DFT results

| Compound | Space group | Case | Theory | Remark | Result |
|---|---|---|---|---|---|
| C2Ge3Si3Sn2 | Cm | neutral Ge_{Sn} defect (4-fold site), 30-atom host supercell | LDA | - | density of states within about 0.4 eV of the Fermi level 0.154 states/eV per atom |
| In2AlSb2As | P3m1 | (11-20) surface, 6.6 Å film | PBE | doubtful: it includes the strain energy of another functional's geometry | surface energy 0.43 J/m2 |
| ordered Sn0.5Ge0.5Se | P21/m | nanosheet, 1 monolayer | LDA | - | electron affinity 4.25 eV |
| ordered Mo0.5W0.5S2 | P-6m2 | neutral V_{S} defect (next to 3 Mo), 24 atoms per supercell, pure elements as reference | PBE+D3(BJ) | - | formation energy 3.33 eV |